Computed values

Nb8W in I4/mmm was studied in DFT-r2SCAN, where its states at Fermi level with spin-orbit coupling equals 1.25 per eV per atom and its cohesive energy with spin-orbit coupling equals 6.49 eV/atom.